First-principles data

- CuAu-I ordered In0.5Ga0.5As, Zn_Ga, -1 charge state, (001) monolayer superlattice of In and Ga planes approximating the largely random alloy: r²SCAN Bader charge of As (mean over 4 atoms 2.5 Å from the defect's centre) -0.70 e, Bader charge of In (mean over 6 atoms 4.1 Å from the defect's centre) 0.70 e, Bader charge of Ga (mean over 3 atoms 4.1 Å from the defect's centre) 0.68 e, Bader charge of Ga (one atom 4.2 Å from the defect's centre) 0.68 e, Bader charge of In (one atom 4.2 Å from the defect's centre) 0.70 e
- otherwise H-covered Si(001)-2×1, with one Sb atom in the nearest like top site that isn't bonded to the site, reaction Cl* + H* → HCl(g) (recombinative desorption) at the two atoms of one dimer (Si-Cl and Si-H), no H on Sb, 2.36 nm² cell: transition-state theory on rev-vdW-DF2//r2SCAN+rVV10 (remark: r2SCAN+rVV10 missed its lab check on barriers; the products lie above the transition state; the saddle may be that of another motion) log10 of the rate constant of crossing the barrier in s⁻¹ (400 °C) -4.4, log10 of the rate constant of crossing the barrier in s⁻¹ (600 °C) 0.0, log10 of the rate constant of crossing the barrier in s⁻¹ (800 °C) 2.8, log10 of the rate constant of crossing the barrier in s⁻¹ (1000 °C) 4.7
- gas-phase conversion of Zn(C2H5)2 to Zn(C2H5)I via protonolysis by HI with release of C2H6: ωB97X-D3(BJ) Zn-I distance (new bond in the first product) 2.42 Å, Zn-I Mayer bond order (new bond in the first product) 1.10, Hirshfeld charge on the Zn in the first product 0.45 e, H-C distance (new bond in the second product) 1.10 Å, H-C Mayer bond order (new bond in the second product) 0.98
- thermal ALD cycle Co(CO)3(NO) → purge → Al(CH3)3 → purge → H2 → purge for CoAl on the Al/Co-terminated (110) surface of CoAl, doses: 10 Pa for 2 s then 100 Pa for 10 s then 100 Pa for 10 s, with 5 s purges: a mean-field microkinetic model on rev-vdW-DF2 (worse than guessing on published processes) (remark: this model missed its lab check; growth from the precursor alone may be false; the model has no sink for the precursor's carbon, so any that stays limits growth; no sign that the precursor is stable; saturation is unsure, as dense layers rebuild the surface; the precursor may go on decomposing, so the real window may end far lower; the film may be impure) highest temperature of the ALD window (scanned from 50 to 400 °C) 400 °C